DFT results

monoclinic HfO$_2$, Ti$_{\mathrm{Hf}}$–Si$_{\mathrm{Hf}}$ complex, charge +1, spin 1/2, about C1 symmetry, nucleus: Ti with 6 O at 1.81 to 2.28 Å, part of the defect, 3.16 Å from the atom with the most spin; hybrid DFT (HSE06) (remark: a lower, rearranged state exists); Voronoi spin population of the atom 0.000 electrons; d-orbital spin population in the atom's PAW sphere -0.001 electrons
reaction AlH3(N(CH3)3)* → AlH3* + N(CH3)3* on Al-terminated Al3Ta(110) precovered with 7.2 Cl per nm², 1.4 nm² cell; optB88-vdW//rev-vdW-DF2 (remark: the same calculation in rev-vdW-DF2 missed its lab check on clean surfaces' barriers; the surface itself rearranges; an adsorbed state may be short-lived; the layer has a lower arrangement that the search missed; may include a further rebuilding of the surface; further bonds break past the saddle); reaction barrier measured from the adsorbed reactant 1.27 eV
hydroxylated (0001) surface of α-Al$_2$O$_3$ with a bridging OH density of 15.3 nm⁻², surface O atom (bonded to H and 2 Al, and to Sn of the adsorbate; donating 2 H bonds to O; level with the adsorbate-free surface's top heavy atom) beside intact adsorbed SnCl2, coverage 0.73 per nm²; r2SCAN on r2SCAN+rVV10 geometries; ground-state Bader charge of O -1.49 e; q$_{Bader}$(O) with the core hole (hole charge included) -0.96 e
hexagonal La$_2$O$_3$, clean (0001) surface, ordered monolayer of the sulfonic acid C12H26O3S (R-SO3H → RSO3* + H*, R = dodecyl, H* on a surface anion), 3.74 molecules per nm², 2 per cell; rev-vdW-DF2 (remark: this kind of calculation missed its lab check; includes a rearrangement of the surface); monolayer height, measured from the uncoated surface's highest atom to the molecules' highest atom with H omitted 13.2 Å
amorphous Ga-Zn oxide (Ga:Zn = 5:1), O atom (bonded to 2 Ga and 1 Zn at 1.81 to 1.90 Å), defect-free, quenched sample 6; LAK on r2SCAN geometries (remark: such values missed their lab check; a learned potential made the glass); nuclear quadrupole coupling constant C_Q of ¹⁷O 5.55 MHz
non-crystalline SiO$_2$ with free OH, rearranged, then with added HF at an areal density of 5.5 nm⁻², recoil ejection of OSiF2(OH) from the surface, kick along the outward normal to the group OSiF2(OH) as a whole, which has 1 O-Si bond to the surface and whose O lies 2.54 Å below the highest atom, 1.45 nm² cell at 0 K, one trajectory after a recoil of 14.4 eV; r2SCAN molecular dynamics (remark: a learned potential made the glass); greatest atomic displacement in the substrate at the instant the recoiling OSiF$_2$(OH) escapes 3.88 Å
V$_2$AlC (space group P6$_3$/mmc, #194), Cd diffusion by exchange with a vacancy, on Al's site, paired with a vacancy of Al; RPBE on r2SCAN geometries (remark: the same calculation in r2SCAN missed its lab check); activation energy for diffusion with a frozen-in vacancy concentration 0.70 eV
aqueous conversion of [HgBr(H2O)4]⁺ (distorted square pyramidal, singlet) to [HgBr(H2O)2]⁺ (T-shaped, singlet), balanced by liquid water; ωB97M-V/SMD//B3LYP-D4 with no outer waters (remark: not checked against measurements); standard free energy change ΔG° at 25 °C 4.9 kJ/mol
c-Si (Fd-3m) containing 1.5×10²¹ Be atoms per cm³ on lattice sites (3.12 at.%), periodic array of neutral dopants, at the undoped r2SCAN lattice, no spin-orbit coupling; DFT (r2SCAN) (remark: not checked against measurements); doping-induced shift of the lowest VBM-derived level -0.811 eV; SW of the lowest VBM sublevel 8 %; shift caused by doping in the second lowest of the levels split from the top of the valence band 0.332 eV; spectral weight of the second-lowest sublevel of the split valence band edge 91 %
cyclo[CH$_2$CH$_2$CH$_2$CH$_2$CH$_2$]* on Al/Ru-terminated RuAl(110); detailed balance with unit sticking on rev-vdW-DF2 (remark: this method missed its lab check on binding energies); log10(k$_{des}$/s⁻¹) at 200 °C 8.8; log10(k$_{des}$/s⁻¹) at 300 °C 10.1; log10(k$_{des}$/s⁻¹) at 400 °C 11.0
amorphous gallium zinc oxide with an atomic Ga:Zn ratio of 1:1, Zn atom (bonded to 3 O and 1 H; to 4 O without the defect; 1.81 Å from the defect) at an O vacancy holding two H (charge 0; as two H on metals; the missing O was bonded to 2 Ga and 1 Zn; nearest metals Ga at 1.8 Å, Ga at 2.1 Å, Zn at 2.1 Å, Ga at 3.5 Å and Zn at 3.7 Å); HSE06 on r2SCAN geometries (remark: such values missed their lab check; a learned potential made the glass); ⁶⁷Zn C_Q 24.8 MHz
borosilicate glass with a 4:15 molar ratio of boron to silicon (model composition Si$_{30}$B$_8$O$_{72}$), reaction Si-O + NH3 → Si-NH2 + H-O of one molecule with one Si-O bond, at one 1.61 Å bond picked as typical, with the attacked Si bonded to 4 O, and the leaving O to 2 Si at an angle of 148° to the bond, with the molecule beside it, before it reacts; r2SCAN+rVV10 (remark: the glass is a bond-switching model); QTAIM charge of the attacked Si center 3.28 e; Bader charge of the leaving oxygen -1.64 e; Bader charge on the N atom of the molecule -1.17 e; Bader charge on the transferred H atom 0.40 e
bare Ru(0001) surface, band of the C-O stretch of CO bonded to Ru (mixed with the C-O stretch of CO bonded to W; 2 modes per cell) at the reacting site after the step W(CO)5* → W(CO)4* + CO* (earlier: W(CO)6 dissociates at its bond to CO), 1.0 nm² cell; DFT (PBEsol) (remark: such values missed their lab check in r2SCAN+rVV10; the product may have lower forms); ω$_{harm}$ (intensity-weighted mean) 1983 cm⁻¹
amorphous In-Ga-Zn-O (In:Ga:Zn = 1:2:1), Zn atom (bonded to 5 O; to 4 O without the defect; 2.57 Å from the defect) at interstitial H (charge -1; as a hydroxyl; nearest metals Zn at 2.3 Å, Zn at 2.4 Å, Zn at 2.6 Å, Ga at 2.8 Å and Ga at 3.5 Å); HSE06 on r2SCAN geometries (remark: such values missed their lab check; a learned potential made the glass; metals trap two of the electrons, and in HSE06 such forms are almost never as stable as charge +1; includes a lasting rearrangement of the glass); ⁶⁷Zn C_Q -20.9 MHz
wurtzite GaN (space group P63mc), P on N's site next to interstitial F, net spin 1 μB at charge 0 and 0 μB at charge -1; DD-r2SCAN (remark: one charge is never the lowest (negative U)); mass-weighted atomic displacement between the relaxed 0 and -1 charge states 2.13 amu^½ Å; maximum atomic displacement between charge states 0 and -1 0.21 Å
Hf(CH3O)(MeCp)2(CH3) adsorbed on Si-terminated HfSi(210) (axes b < c < a); detailed balance with unit sticking on r2SCAN+rVV10//rev-vdW-DF2 (remark: the same calculation in rev-vdW-DF2 missed its lab check on binding energies); log10(k$_{des}$/s⁻¹) at 200 °C 0.1; log10(k$_{des}$/s⁻¹) at 300 °C 3.8; log10(k$_{des}$/s⁻¹) at 400 °C 6.3